First-principles data

Pb/F co-substituted anatase TiO₂ with 1 Pb on the Ti sublattice and 2 F on the O sublattice per 16 f.u., lowest arrangement found, stress-free, space group P-4m2 by DFT-PBEsol (remark: not checked against measurements) → calculated band-gap energy 1.75 eV
aqueous-phase scission of the tin–oxygen bond in Sn(OH)₃-OSn(OH)₃ (a molecular model for SnO₂) by the HF₂⁻ ion, no further explicit waters, etchant at 1 mol/L, a path on which the metal first binds the new group by LC-ωPBE-D3(BJ)/SMD//B3LYP-D4 (remark: this method missed its lab check; includes the metal's uptake of water; the metal may hold too few waters; with so few waters the separated reactants lie too high, so the etchant seems too reactive; forms with a further bridge, which can be much lower, were left out) → G_rel of intermediate 3 (bond intact, new non-H2O ligand on metal, zero at separated reactants, 25 °C) -84.7 kJ mol⁻¹, TS4 Gibbs energy ΔG referenced to the separate reactants at 25 °C (Sn–O bond rupture) -43.9 kJ mol⁻¹
(0001) surface of 4H-SiC with every top-layer Si atom terminated by a single OH, F atom (in F5W; bonded to W) of the adsorbed product of the step O-H* + WF6 → O-WF5* + HF, coverage 1.02 per nm² by PBEsol ΔSCF on r²SCAN+rVV10 geometries (remark: not checked against measurements; an idealized termination; the product may have lower forms; less sure, as electrons probably drifted into a level that the hole pulls down) → ΔBE(F 1s) vs. F bonded to W in WF₆(g) -3.33 eV
2H-aluminum nitride, Mo_Al center, charge +1, spin 1, about C3v symmetry, nucleus: Al with 4 N at 1.89 to 1.91 Å, 3.22 Å from the atom with the most spin, mean of 3 alike by PBEsol on HSE06 geometries (remark: the isotropic part lacks core polarization) → isotropic component of the aluminum-27 hyperfine interaction 9.04 MHz, b(²⁷Al) = (A∥ − A_iso)/2 1.04 MHz
BP (F-43m) with 3.12% of the B atoms replaced by Mg (1.3×10²¹ cm⁻³), periodic array of neutral dopants, at the undoped r2SCAN lattice, no spin-orbit coupling by HSE06 on r²SCAN geometries (remark: not checked against measurements; its carriers are neither clearly free nor bound) → ΔEC on doping (host-core aligned) 0.075 eV, Bloch character retained by the conduction band edge 94 %, fraction of the conduction band edge state on magnesium 0.8 %
cubic scandium oxide (Ia3̄, No. 206), nearest-neighbor F_O–F_O pair, charge -2, atom: Sc with 4 O at 2.05 to 2.27 Å and 1 F at 2.13 Å, 1.9 Å from the defect by HSE06 ΔSCF on r²SCAN geometries (remark: such values missed their lab check, which had only other elements) → Sc 2p XPS chemical shift vs. the equivalent site in the defect-free crystal -3.68 eV, Sc 2p XPS chemical shift vs. the mean of all scandium sites in the defect-free crystal -3.71 eV
amorphous mixed oxide of indium, gallium and zinc in the atomic proportions 2:1:3, Zn atom (bonded to 4 O; 3.17 Å from the defect) at interstitial H (charge +1; as a hydroxyl; nearest metals Zn at 2.4 Å, Zn at 2.5 Å, Zn at 2.6 Å, Ga at 2.9 Å and Zn at 3.2 Å) by DFT (r2SCAN) (remark: such values missed their lab check; a learned potential made the glass; includes a lasting rearrangement of the glass) → electric quadrupole interaction constant C_Q(⁶⁷Zn) -20.7 MHz, ηQ 0.46
monoclinic zirconia (P2₁/c, No. 14), nearest-neighbor C_O–Hf_Zr pair, charge +1, spin 1/2, on the O site with 3 Zr at a mean 2.09 Å, about C1 symmetry, nucleus: Hf with 6 O at 2.08 to 2.27 Å and 1 C at 2.22 Å, part of the defect, 2.22 Å from the atom with the most spin by PBEsol on HSE06 geometries (remark: the isotropic part lacks core polarization) → isotropic component of the ¹⁷⁷Hf hyperfine tensor -10.8 MHz, axial part (A∥ − A_iso)/2 of the ¹⁷⁷Hf hyperfine tensor 1.55 MHz
cassiterite (tin dioxide), Cr_Sn center, charge 0, spin 1, about D2h symmetry, nucleus: Sn with 6 O at 2.05 to 2.08 Å, 3.16 Å from the atom with the most spin, mean of 2 alike by PBEsol on HSE06 geometries → Voronoi spin population of the atom 0.012 electrons
near-interface carbon interstitial in Al₂O₃/4H-SiC(0001), 4.0 Å into the amorphous Al2O3 from interface 2, the C face, (000-1), of 4H-SiC against Al2O3, bonded to 1 Al + 2 O at charge +2, bonded to 5 Al at charge -4 by HISS (remark: one site in one model; includes a wider rearrangement of the stack; the defect moves or rebonds away from this site; not converged with the cell's size; its depth differs with its charge; the same calculation in HSE06 missed its lab check) → spacing of the (q/q−1) and (q+1/q) charge transition levels, U_eff = ε(q/q−1) − ε(q+1/q), at q = -3 0.82 eV
ZrB2 (P6/mmm), interstitial Rh by optB86b-vdW on r²SCAN geometries (remark: not checked against measurements; may not be converged with the cell's size; it pushes an atom of B off its site) → E_sol(Rh) vs. bulk Rh 7.45 eV
amorphous In-Ga-O with In:Ga = 2:1, In atom (bonded to 6 O; 3.40 Å from the defect) at an O vacancy (charge 0; the missing O was bonded to 2 In and 1 Ga; nearest metals Ga at 1.5 Å, In at 1.9 Å, In at 2.4 Å, In at 3.2 Å and Ga at 3.3 Å) by HSE06 on r²SCAN geometries (remark: such values missed their lab check, which had only other elements; a learned potential made the glass; the sign means little, as η is near 1) → indium-115 quadrupolar coupling C_Q -164 MHz
amorphous In-Ga-Zn oxide (In:Ga:Zn = 1:3:6), O atom (neighbours Ga at 1.77 Å (which has 4 O), Ga at 1.91 Å (4 O), Zn at 2.07 Å (4 O); 2.45 Å from the defect) at interstitial H (charge -1; as H on metal; nearest metals Zn at 1.7 Å, Ga at 1.7 Å, Zn at 2.5 Å, Zn at 2.9 Å and Zn at 3.1 Å) by r²SCAN ΔSCF (remark: not checked against measurements; a learned potential made the glass; usually not the lowest form at this charge; without the cell's charged background, about 0.2 eV higher per unit of positive charge) → O 1s core-level binding energy shift relative to the O average in the defect-free film -0.41 eV
elementary step SiCH₃* + * → CH₃* + Si* on Pt(111) by harmonic transition-state theory on optB88-vdW//rev-vdW-DF2 (remark: the same calculation in rev-vdW-DF2 missed its lab check on barriers) → log10 of the forward rate constant in s⁻¹ at 200 °C -4.3, log10 of the forward rate constant in s⁻¹ at 300 °C -1.4, log10 of the forward rate constant in s⁻¹ at 400 °C 0.7, log₁₀(k_−1/s⁻¹), reverse step, per site with θ = 1 for each reacting adsorbate, T = 300 °C 4.0
substitutional Si on the C site near the SiO₂/4H-SiC(11̄00) interface, 2.1 Å into the 4H-SiC from interface 2, at a site bonded to 4 Si by TASK (remark: one site in one model; includes a wider rearrangement of the stack; its depth differs with its charge; the same calculation in HSE06 missed its lab check) → thermodynamic transition level ε(+2/0) relative to the 4H-SiC valence band maximum 0.18 eV
zinc-blende cadmium telluride, Sn_Cd center, in its lowest form at each charge by DD-r²SCAN (remark: not checked against measurements) → trap level Et − Ev (+1/0) 1.04 eV, ∂(ε(+1/0) − E_VBM)/∂P 24 meV/GPa, rate of change with pressure of EC − ET for the (+1/0) level 60 meV/GPa [expt.: CdTe (F-43m): defect level below the conduction band = 0.85 eV (for Sn, deep donor, Cd site)]
(111) face of bare iridium, ordered monolayer of the carboxylic acid C3H6O2 (R-COOH → RCOO* + ½ H2, R = ethyl), 4.49 molecules per nm², 2 per cell by optB88-vdW on rev-vdW-DF2 geometries (remark: this kind of calculation missed its lab check; such changes were mostly too negative; noisy by about 0.05 eV) → work function shift relative to the uncoated surface -2.10 eV
hydroxylated α-cristobalite SiO₂(101) (single silanols, 4.9 OH/nm²), band of the symmetric O-C stretch of CH bonded to two O (one mode per cell) at the reacting site after the step O-Ru(C5H5)* + HCOOH → O-Ru(O2CH)* + CpH (earlier: RuCp2 binds at O-H and loses Cp as CpH), 1.6 nm² cell by rev-vdW-DF2 (remark: such values missed their lab check in r2SCAN+rVV10; the product may have lower forms) → ν̃_harm 1316 cm^-1
GaP (F-43m), recoiling P atom, bonded to 4 Ga, 144-atom cell at 0 K, kicked along [0.75 0.4 1], 54° from pointing at a bonded neighbour, on a line that passes 1.3 Å from the P atom 3.6 Å ahead, one trajectory after a recoil of 14.3 eV by RPBE on r²SCAN geometries (remark: not checked against measurements) → maximum potential energy along the trajectory relative to the perfect crystal 11.15 eV
amorphous mixed oxide of indium, gallium and zinc in the atomic proportions 1:3:2, O atom (bonded to 1 In and 2 Ga; to 1 In, 2 Ga and 1 Zn without the defect; 2.48 Å from the defect) at an O vacancy holding one H (charge -1; as H on metal; the missing O was bonded to 2 Ga and 2 Zn; nearest metals Ga at 1.8 Å, Zn at 2.2 Å, Ga at 2.4 Å, Zn at 3.3 Å and Ga at 3.6 Å) by DFT (r2SCAN) (remark: not checked against measurements; a learned potential made the glass; metals trap two of the electrons, and in HSE06 such forms are almost never as stable as charge +1; without the cell's charged background, about 0.2 eV higher per unit of positive charge; with the core hole its sign may differ) → initial-state chemical shift of the O 1s binding energy from its mean in the defect-free film -0.28 eV, defect-induced initial-state shift in the O 1s binding energy of the same atom 0.13 eV
otherwise H-covered Ge(001) with a (2×1) reconstruction, reaction H2O(g) → OH* + H* (dissociative adsorption; OH goes to the Sn atom and H to the Ge atom) at the two atoms of one dimer (bare Ge and bare Sn), 2.56 nm² cell by r²SCAN+rVV10 → ZPE(TS) − ZPE(adsorbed state) -0.18 eV, ZPE contribution to the saddle-point energy relative to the separated reactants -0.09 eV, zero-point vibrational energy (ZPVE) correction to the adsorption energy of the reactant before it reacts 0.09 eV, difference in zero-point energy between the product and the separated reactants (product minus reactants) -0.03 eV
Si₃N₄(101̄0) (β phase, clean surface + 2.3 adsorbed HBr per nm²), 1.32 nm² cell by r²SCAN+rVV10 (remark: a rebuilt layer, which a real surface needn't reach) → average Bader charge, before surface modification, on surface Si atoms that receive 1 added Br 3.12 e, mean Bader charge of surface Si bonded to 1 added Br, after modification 3.13 e, initial mean bond distance to back-bonded N neighbors, intact bonds, for surface Si that takes up 1 added Br 1.644 Å, mean bond distance from surface Si carrying 1 added Br to its back-bonded N neighbors, intact bonds, after modification 1.720 Å
hydroxylated m-HfO₂(1̄11) surface bearing 2.3 terminal and 2.3 bridging OH plus 2.3 H₂O per nm², reaction O-H* + AlMe3 → O-AlMe2* + CH4 (first ligand exchange), 1.31 nm² cell by ωB97M-V//r²SCAN+rVV10 (remark: r2SCAN+rVV10 missed its lab check on barriers; other bonds change too) → activation energy from the adsorbed state 0.65 eV
gas-phase dissociation VCl3(SMe) → VCl2(SMe) + Cl by CCSD(T)//ωB97X-D3(BJ) (remark: not checked against measurements; some of this molecule's thresholds have a large triples correction) → bond strength (BDE, 0 K) 3.58 eV